Simulation summary

[r2SCAN+rVV10] glassy SiO_x at x = 1.75 (Si40O70 structural model), reaction Si-Si + HCl → Si-Cl + H-Si of one molecule with one Si-Si bond, reaction at one typical bond 2.38 Å long, with 3 O and 1 Si around the attacked silicon and 3 O and 1 Si around the outgoing one, whose remaining bonds lie 107°, 108° and 118° from the reacting bond (remark: the glass is a bond-switching model; other bonds change too): zero-point vibrational energy (ZPVE) correction to the saddle-point energy relative to the free molecule and the gas-free glass = 0.02 eV